With r2SCAN shifted to the HSE06 gap, we obtain for Bi2Pd3O8 (C2/m) a calculated onset above band gap of 0.36 eV, an onset of direct absorption at 10 per μm of 2.06 eV, a direct absorption at 589 nm of 13 per μm and an efficiency of an ideal solar cell 0.5 μm thick by direct absorption of 21.9 %.

Calculations on Ba$_{2}$ScNpS$_{6}$ (P2$_{1}$/c) with r2SCAN+rVV10 shifted to the HSE06 gap yield a calculated onset above band gap of 0.10 eV, an onset of direct absorption at 10 per μm of 2.02 eV, a direct absorption at 589 nm of 16 per μm and an efficiency of an ideal solar cell 0.5 μm thick by direct absorption of 27.6 %.

Calculations on Tl$_{2}$GaTiCl$_{6}$ (P$\bar{1}$) with r2SCAN+U+rVV10 shifted to the HSE06 gap yield a calculated onset above band gap of 0.28 eV, an onset of direct absorption at 10 per μm of 3.90 eV, a direct absorption at 589 nm of 0.00 per μm and an efficiency of an ideal solar cell 0.5 μm thick by direct absorption of 4.9 %.

Calculations on C$_{16}$H$_{12}$O$_{5}$ (P$\bar{1}$) with r2SCAN+rVV10 shifted to the HSE06 gap yield a calculated onset above band gap of 0.30 eV, an onset of direct absorption at 10 per μm of 2.82 eV, a direct absorption at 589 nm of 0.00 per μm and an efficiency of an ideal solar cell 0.5 μm thick by direct absorption of 9.5 %.

With r2SCAN+U shifted to the HSE06 gap, we obtain for CaCoRuO$_{6}$ (P312) a calculated onset above band gap of 0.17 eV, an onset of direct absorption at 10 per μm of 1.76 eV, a direct absorption at 589 nm of 63 per μm and an efficiency of an ideal solar cell 0.5 μm thick by direct absorption of 27.6 %.

Calculations on Li3Co3FeO8 (C2/m) with r2SCAN+U shifted to the HSE06 gap yield a calculated onset above band gap of 0.23 eV, an onset of direct absorption at 10 per μm of 3.24 eV, a direct absorption at 589 nm of 0.00 per μm and an efficiency of an ideal solar cell 0.5 μm thick by direct absorption of 6.0 %.

Calculations on antimony selenide iodide (SbSeI) (Pnma) with r2SCAN+rVV10 shifted to the HSE06 gap yield a calculated onset above band gap of 0.11 eV, an onset of direct absorption at 10 per μm of 2.37 eV, a direct absorption at 589 nm of 1.1 per μm and an efficiency of an ideal solar cell 0.5 μm thick by direct absorption of 19.5 %.

Calculations on Sr$_{6}$PN$_{2}$I$_{3}$ (C2/m) with r2SCAN+rVV10 shifted to the HSE06 gap yield a calculated onset above band gap of 0.10 eV, an onset of direct absorption at 10 per μm of 3.25 eV, a direct absorption at 589 nm of 0.00 per μm and an efficiency of an ideal solar cell 0.5 μm thick by direct absorption of 8.3 %.

With r2SCAN shifted to the HSE06 gap, we obtain for KNaTl2O2 (Cm) a calculated onset above band gap of 0.66 eV, an onset of direct absorption at 10 per μm of 3.02 eV, a direct absorption at 589 nm of 0.00 per μm and an efficiency of an ideal solar cell 0.5 μm thick by direct absorption of 9.9 %.

With r2SCAN+rVV10 shifted to the HSE06 gap, we obtain for RbSbTe2 (R-3m) a calculated onset above band gap of 0.46 eV, an onset of direct absorption at 10 per μm of 1.88 eV, a direct absorption at 589 nm of 18 per μm and an efficiency of an ideal solar cell 0.5 μm thick by direct absorption of 19.4 %.

With r2SCAN+rVV10 shifted to the HSE06 gap, we obtain for Tl2AgUSe4 (P2/m) a calculated onset above band gap of 0.14 eV, an onset of direct absorption at 10 per μm of 1.47 eV, a direct absorption at 589 nm of 23 per μm and an efficiency of an ideal solar cell 0.5 μm thick by direct absorption of 25.1 %.

With r2SCAN+rVV10 shifted to the HSE06 gap, we obtain for LaMg$_{3}$As$_{3}$ (P6$_{3}$/mmc) a calculated onset above band gap of 0.70 eV, an onset of direct absorption at 10 per μm of 2.27 eV, a direct absorption at 589 nm of 4.8 per μm and an efficiency of an ideal solar cell 0.5 μm thick by direct absorption of 14.2 %.